Task: estimate the spin-polarised G0W0 from r²SCAN result for ZnMnTi2O6 in R3, rhombohedral (start: r²SCAN).
Answer: lowest empty d level relative to the conduction band minimum (G0W0 on top of r²SCAN) 0.00 eV

Task: estimate the spin-polarised G0W0 from r²SCAN result for Mn3Ga2O8 in C2/m (start: r²SCAN).
Answer: lowest empty d level relative to the conduction band minimum (G0W0 on top of r²SCAN) 0.00 eV

Task: estimate the spin-polarised G0W0 from r²SCAN result for double perovskite strontium nickel tungstate in I4/m, no. 87 (start: r²SCAN).
Answer: lowest empty d level relative to the conduction band minimum (G0W0 on top of r²SCAN) 0.00 eV

Task: estimate the spin-polarised G0W0 from r²SCAN result for copper metavanadate (CuV$_{2}$O$_{6}$) in P$\bar{1}$, no. 2 (start: r²SCAN).
Answer: lowest empty d level relative to the conduction band minimum (G0W0 on top of r²SCAN) 0.00 eV

Q: What does spin-polarised G0W0 from r²SCAN give for manganese dioxide (MnO$_{2}$) in I4/m, no. 87 (start: r²SCAN)?
A: The lowest empty d level relative to the conduction band minimum (G0W0 on top of r²SCAN) is 0.00 eV.

Q: What does spin-polarised G0W0 from r²SCAN give for MnV$_{2}$O$_{5}$ in Cmcm, no. 63 (start: r²SCAN)?
A: The lowest empty d level relative to the conduction band minimum (G0W0 on top of r²SCAN) is 0.00 eV.

Task: estimate the spin-polarised G0W0 from r²SCAN result for Mn$_{5}$O$_{8}$ in C2/m, no. 12 (start: r²SCAN).
Answer: lowest empty d level relative to the conduction band minimum (G0W0 on top of r²SCAN) 0.00 eV

Task: estimate the spin-polarised G0W0 from r²SCAN result for MgVO3 in Cmcm (start: r²SCAN).
Answer: lowest empty d level relative to the conduction band minimum (G0W0 on top of r²SCAN) 0.00 eV

Q: What does spin-polarised G0W0 from r²SCAN give for NiGeTeO$_{6}$ in P312, no. 149 (start: r²SCAN)?
A: The lowest empty d level relative to the conduction band minimum (G0W0 on top of r²SCAN) is 1.25 eV.

Q: What does spin-polarised G0W0 from r²SCAN give for Mn$_{3}$Nb$_{6}$O$_{11}$ in P$\bar{3}$m1, no. 164 (start: r²SCAN)?
A: The lowest empty d level relative to the conduction band minimum (G0W0 on top of r²SCAN) is 0.00 eV.

Q: What does spin-polarised G0W0 from r²SCAN give for wolframite-type iron tungstate (start: r²SCAN)?
A: The lowest empty d level relative to the conduction band minimum (G0W0 on top of r²SCAN) is 0.00 eV.